compound	symmetry	system	functional	result
Cu	Fm-3m	Mo-C pair (Mo on Cu's site and interstitial C), 108-site supercell, 1.88 Å apart, sharing 4 host neighbours, C beside 5 Cu	r²SCAN	V_rel(pair) − ΣV_rel(isolated defects) 0.8 Å^3; maximum displacement d_max of the host atoms 0.16 angstrom; Mo Bader charge 0.78 e; closest Mo-Cu contact 2.55 angstrom; off-center displacement of Mo 0.10 angstrom; C Bader charge -1.04 e
tetragonal CuAl2 intermetallic	I4/mcm	interstitial-interstitial C–O complex, structure: θ phase, supercell: 96 sites, pair distance: 2.75 Å, shared host neighbors: 2, Al neighbors: 4 for C, 4 for O	r²SCAN	V_rel(pair) − ΣV_rel(isolated defects) 0.7 Å^3; maximum displacement d_max of the host atoms 0.25 angstrom; C Bader charge -2.55 e; closest C-Al contact 1.95 angstrom; O Bader charge -1.81 e; closest O-Al contact 1.83 angstrom
cubic Al	Fm-3m	substitutional-interstitial Ru-N pair (Ru on the Al site), separated by 4.29 Å, 1 host atom adjacent to both, 4 Al around N, 108-site supercell	r²SCAN	V_rel(pair) − ΣV_rel(isolated defects) 0.6 Å^3; maximum displacement d_max of the host atoms 0.17 angstrom; Ru Bader charge -3.35 e; closest Ru-Al contact 2.66 angstrom; off-center displacement of Ru 0.01 angstrom; N Bader charge -2.47 e
cubic Ir	Fm-3m	pair of nitrogen interstitials, 108-site supercell, N–N distance 2.21 Å, 2 shared host neighbors, each N coordinated by 4 Ir	r²SCAN	V_rel(pair) − ΣV_rel(isolated defects) -0.2 Å^3; maximum displacement d_max of the host atoms 0.29 angstrom; N Bader charge -0.83 e; closest N-Ir contact 1.88 angstrom
Mo	Im-3m	Al-N pair (Al on Mo's site and interstitial N), 108-site supercell, 2.37 Å apart, sharing 2 host neighbours, N beside 5 Mo	r²SCAN	V_rel(pair) − ΣV_rel(isolated defects) 0.4 Å^3; maximum displacement d_max of the host atoms 0.34 angstrom; Al Bader charge 1.15 e; closest Al-Mo contact 2.75 angstrom; off-center displacement of Al 0.02 angstrom; N Bader charge -1.57 e
Ru	P63/mmc	N-N pair (interstitial N), 96-site supercell, 4.31 Å apart, sharing no host neighbours, each N beside 6 Ru	r²SCAN	V_rel(pair) − ΣV_rel(isolated defects) 0.2 Å^3; maximum displacement d_max of the host atoms 0.13 angstrom; N Bader charge -1.09 e; closest N-Ru contact 2.00 angstrom